Calculated properties

r2SCAN gives Ta5Ga3B (P6_3/mcm) a total magnetic moment per atom of 0.0 μB/atom. r2SCAN predicts that EuGdPd2P2 (P63/mmc) has a calculated density of 8.10 g/cm3, an E_hull (compound itself excluded from the hull) of 9 meV/atom, a cohesive energy per atom of 4.82 eV/atom and a N(EF) of 0.64 per eV per atom. HSE06 gives Mg16Cr7WN24 (Pm) a theoretical E_gap of 0.9 eV. r2SCAN predicts that Zr4AlSnC2 (P-6m2) has a formation energy of -0.8 eV/atom.